First-principles data

1. amorphous Hf62Zr25Sr13 oxide: r2SCAN with HSE06's shift (remark: a learned potential made the glass) calculated Tauc gap 5.408 eV, refractive index at 633 nm 2.053
2. amorphous Zr–Y–O (19.8 at.% Zr, 16.2 at.% Y and 64 at.% O): r2SCAN with HSE06's shift (remark: a learned potential made the glass) calculated Tauc gap 5.107 eV, refractive index at 633 nm 2.097
3. amorphous Al68Zr20Y12 oxide: r2SCAN with HSE06's shift (remark: a learned potential made the glass) calculated Tauc gap 5.542 eV, refractive index at 633 nm 1.823
4. amorphous In38Al23Si20Sn19 oxide: r2SCAN with HSE06's shift (remark: a learned potential made the glass) calculated Tauc gap 3.271 eV, refractive index at 633 nm 1.872